Computed values

ligand dissociation Ir(CH₃C(O)CHC(CH₂)O)(CO)₂* → Ir(CO)₂* + CH₃C(O)CHC(CH₂)O* on the (100) facet of Ir by harmonic transition-state theory on rev-vdW-DF2 (remark: this method missed its lab check on barriers; no saddle was found on the path) → 200 °C forward rate constant, log10(k/s⁻¹) 8.3, 300 °C forward rate constant, log10(k/s⁻¹) 9.3, 400 °C forward rate constant, log10(k/s⁻¹) 10.0, log10(k_rev/s⁻¹) at 300 °C, per site at unit coverages 7.2
non-crystalline In–Ga–Zn oxide with [In]:[Ga]:[Zn] = 1:4:1, O atom (bonded to 2 Ga and 1 Zn; 3.55 Å from the defect) at an O vacancy holding one H (charge -1; as H on metal; the missing O was bonded to 1 In, 1 Ga and 1 Zn; nearest metals Ga at 1.5 Å, In at 1.8 Å, Zn at 2.3 Å, In at 3.4 Å and Ga at 3.6 Å) by r²SCAN (remark: such values missed their lab check; a learned potential made the glass; metals trap two of the electrons, and in HSE06 such forms are almost never as stable as charge +1) → NQCC C_Q for ¹⁷O 6.12 MHz, electric-field-gradient (EFG) asymmetry η 0.37
the (338)[1-10] symmetric tilt grain boundary in C11b WSi2 by LAK + Landauer transport (remark: the same calculation in r2SCAN missed its lab check on pure metals' clean boundaries; a lower structure may exist; sensitive to the cell, as the crystal has few channels) → specific resistance 20.6 fΩ m², mean electron reflection probability 74.9 %, area-normalized Landauer conductance 0.03633 ×10¹⁵ S/m²
reaction Ru(C6H6)(chd)* + O* → Ru(chd)* + cyclo[CH(O)CHCHCHCHCH]* on Ru(10-11), chd: 1,3-cyclohexadiene by rev-vdW-DF2 (remark: this method puts whole depositions too far uphill; an adsorbate's ring lies on the surface, and has nearly left its metal) → ΔrE for separately adsorbed species -2.13 eV
4H-SiC, P(Si)-Oᵢ complex, 4H polytype, charge -1, Cs symmetry, local vibrational mode: the 2nd highest of 5, mostly of atoms other than the defect's O and P, in a phonon gap by r²SCAN (remark: its lab check passed, but had no case like this) → isotopic shift in harmonic frequency when the defect's ¹⁶O is replaced by ¹⁸O -1.9 1/cm, Δω (¹²C → ¹³C), harmonic, at a nearby C -6.3 1/cm
non-crystalline In–Ga–Zn oxide with [In]:[Ga]:[Zn] = 1:1:2, O atom (of a hydroxyl; neighbours Zn at 2.08 Å (which has 5 O), In at 2.10 Å (5 O), Zn at 2.22 Å (4 O); H at 1.016 Å; 1.02 Å from the defect) at interstitial H (charge -1; as a hydroxyl; nearest metals Zn at 2.2 Å, In at 2.4 Å, Zn at 2.4 Å, Zn at 2.7 Å and Zn at 3.0 Å) by r2SCAN ΔSCF (remark: a learned potential made the glass; it may ionize in a larger cell; metals trap two of the electrons, and in HSE06 such forms are almost never as stable as charge +1; without the cell's charged background, about 0.2 eV higher per unit of positive charge) → ΔBE(O 1s) relative to the O mean in the defect-free film 0.17 eV
zinc-blende GaAs (space group F-43m), Te on As's site next to a vacancy of Ga, charge 0, spin 1, about C3v symmetry, nucleus: As with 3 Ga at 2.44 to 2.46 Å, with the most spin, mean of 3 alike by HSE06 (remark: the ground state is unsure; probably depends on the cell's size; rough, as it's sensitive to the k-mesh) → quadrupole coupling constant e²qQ/h of ⁷⁵As 54.7 MHz, EFG asymmetry (Vxx − Vyy)/Vzz 0.24
dissociation of adsorbed HCOOH into adsorbed HCO and OH on Mo(321) with 2.4 cyclopentadienyl (Cp) per nm² already adsorbed, simulation cell of 1.67 nm² in the surface plane by harmonic transition-state theory on r2SCAN+rVV10//rev-vdW-DF2 (remark: the same calculation in rev-vdW-DF2 missed its lab check on clean surfaces' barriers; the layer has a lower arrangement that the search missed) → 200 °C forward rate constant, log10(k/s⁻¹) 11.6, 300 °C forward rate constant, log10(k/s⁻¹) 11.9, 400 °C forward rate constant, log10(k/s⁻¹) 12.1
cluster of 5 Pd atoms on W(110) precovered with 0.5 ML of O at threefold sites in a (2×1) pattern, lowest-energy 3D or upright configuration by r2SCAN+rVV10 → shortest Pd-Pd distance in the cluster 2.53 Å, d_min to surface O 2.12 Å, cluster net charge from Bader analysis -0.72 e, cluster-projected net spin moment, Hirshfeld scheme 0.0 μ_B, E_adh, frozen free-cluster reference (positive = bound) 10.25 eV
gas-phase dissociation SbH2(NHtBu)⁻ → SbH(NHtBu) + H⁻ by ωB97M-V//ωB97X-D3(BJ) (remark: not checked against measurements; the ion is at best metastable) → energy of dissociation at 0 K 1.57 eV
Ni-site Sn in amorphous Ni₅₀Zr₅₀, unweighted average over sites by PBEsol on r2SCAN geometries (remark: not checked against measurements; a learned potential made the glass; only 2 sites gave a value; sites were chosen for an easy hop of the host's atom) → migration barrier into a neighboring Ni vacancy 0.30 eV
AlN(10-10) fully terminated with F on the top Al atoms and H on the top N atoms, one per atom, recoil ejection of H from the surface, hydrogen at a depth of 0.64 Å from the slab's highest atom, attached through 1 H–N bond, recoiling perpendicularly outward, 0 K, 0.93 nm² cell by HSE06 on r2SCAN geometries (remark: not checked against measurements) → energy required to fully detach neutral H without re-optimisation of any atomic positions 5.25 eV
clean Ge(001)-(2×1) under −3.0% biaxial strain, neutral Al atom on Ge's site, 1.20 nm² slab cell by HSE06-D3(BJ)//r2SCAN+rVV10 (remark: r2SCAN+rVV10 missed its lab check) → energy of the atom in the sixth layer relative to the ninth layer -0.02 eV
nitrogen substituting for oxygen near the interface of amorphous Al₂O₃ on amorphous In₃GaZn₂O₈, d = 2.4 Å from interface 1 into a-In₃GaZn₂O₈, first shell 2 Ga / 1 Zn by HISS (remark: one site in one model; a metastable level in HSE06; the glass itself may hold the carrier; includes a wider rearrangement of the stack; not converged with the cell's size; the same calculation in HSE06 missed its lab check) → ε(+4/+3) − E_VBM, a-In₃GaZn₂O₈ 2.62 eV, ε(+2/+1) − E_VBM, a-In₃GaZn₂O₈ 2.67 eV
amorphous In-Zn-O with In:Zn = 1:2, Zn atom (bonded to 4 O; 2.73 Å from the defect) at an O vacancy with one H 2.5 Å away (charge -1; as H on metal; the missing O was bonded to 1 In and 3 Zn; the metals nearest to the vacant site are In at 1.6 Å, Zn at 1.8 Å, Zn at 1.8 Å, Zn at 2.1 Å and In at 3.4 Å) by r²SCAN (remark: not checked against measurements; a learned potential made the glass; it may ionize in a larger cell; metals trap two of the electrons, and in HSE06 such forms are almost never as stable as charge +1; without the cell's charged background, about 0.2 eV higher per unit of positive charge; with the core hole its sign may differ) → Zn 1s binding energy shift in the initial-state approximation, relative to the Zn mean in the pristine film 0.14 eV, Zn 1s BE shift (initial state only, same atom, defective minus pristine) -0.11 eV
hexagonal La2O3 (space group P-3m1), C on O's site, charge 0, spin 1, on the O site with 6 La at a mean 2.73 Å, about C2h symmetry by PBEsol on HSE06 geometries → N↑ − N↓ summed over all C atoms 1.53 electrons, N↑ − N↓ summed over all La atoms 0.25 electrons, N↑ − N↓ summed over all O atoms 0.22 electrons